First-principles data

low-density amorphous InGaZnO4 (4.75 g/cm³), Zn atom (neighbours O at 1.84, 1.86 and 1.89 Å; nearest metal Zn at 2.71 Å; 2.8 Å from the defect) at an O vacancy (charge +2; the missing O was bonded to 1 Ga and 2 Zn; nearest metals Ga at 2.5 Å, Zn at 2.8 Å, Zn at 2.9 Å, In at 3.0 Å and Ga at 3.7 Å) / LAK on r2SCAN geometries (remark: such values missed their lab check; a learned potential made the glass) / QCC C_Q for Zn-67: 58.1 MHz / quadrupolar asymmetry parameter ηQ: 0.19